First-principles data

Q: What does HSE06-D3(BJ)//r²SCAN+rVV10 give for the etch step (*O)SiF3 + NF3(g) → *ONF2 + SiF4(g) (NF3 breaking the last Si-O back bond; once the site has reacted with 1 HF) on amorphous SiO2 with 4.1 × 10¹⁴ F atoms/cm² (Si site with initial Si-F bond lengths of 1.56, 1.57 and 1.57 Å and Si-O of 1.61 Å, cleavage of the 1.61 Å bond, 1.45 nm² surface cell) (remark: not checked against measurements; a better way to the gas may need less; one patch of a glass that a learned potential made; one site of one small amorphous model; the surface is metastable, as it has a lower form)?
A: The desorption energy E_des of the volatile product is 0.29 eV.